{"compound": "scandium manganese nickel oxide Sc2MnNiO6", "space_group": "P21/c", "system": "(010) face, slab thickness = 5.3 Å", "method": "PBEsol", "remark": "not the ground state", "EA [eV]": 4.9}
{"compound": "Sc6MnAs2", "space_group": "P-62m", "system": "(10-10) surface, 6.2 Å film", "method": "LDA", "remark": "doubtful: it includes the strain energy of another functional's geometry", "γ_surf [J m⁻²]": 1.3}